First-principles data

| formula | symmetry | case | method | result |
|---|---|---|---|---|
| Pt2Co2GeSi3 | Pm | - | PBEsol+SOC | density of states within about 0.2 eV of the Fermi level 0.246 states/eV per atom |
| zinc diselenide | Fm-3m | - | rSCAN | density of states within about 0.2 eV of the Fermi level 0.560 states/eV per atom; mean Fermi velocity 9.282 10⁵ m/s |
| Hf2W2N3 | Imm2 | -3% (010) biaxial strain | mBEEF | density of states within about 0.2 eV of the Fermi level 0.436 states/eV per atom |
| AlB3Sb4 | R3m | - | DFT (r2SCAN) | density of states within about 0.2 eV of the Fermi level 0.086 states/eV per atom |
| CoNi3Si2 | P-6m2 | - | optB88-vdW | density of states within about 0.2 eV of the Fermi level 0.620 states/eV per atom |
| Ti2Pt3 | Cmcm | - | TASK | density of states within about 0.2 eV of the Fermi level 0.537 states/eV per atom |
| TaCu | P4/nmm | - | OFR2 | density of states within about 0.2 eV of the Fermi level 0.755 states/eV per atom; mean Fermi velocity 4.537 10⁵ m/s |
| Mo2Ni | I4/mcm | - | hybrid DFT (HSE06) | density of states within about 0.2 eV of the Fermi level 0.680 states/eV per atom |
| chrome carbide | Cmcm | +2.4% axial strain in the [010] direction | hybrid DFT (HSE06) | density of states within about 0.2 eV of the Fermi level 0.396 states/eV per atom; energy relative to the unstrained cell 7.130 meV/atom; uniaxial stress, positive in tension 11.05 GPa |
| In2O2Te | I4/mmm | on the lattice of Bi2O2Te | hybrid DFT (HSE06) | density of states within about 0.2 eV of the Fermi level 0.229 states/eV per atom |
| Mg2PtAl | P63/mmc | - | DFT-PBEsol | density of states within about 0.2 eV of the Fermi level 0.281 states/eV per atom |
| Hf3Ta2N5 | C2/m | - | rev-vdW-DF2 | density of states within about 0.2 eV of the Fermi level 0.296 states/eV per atom |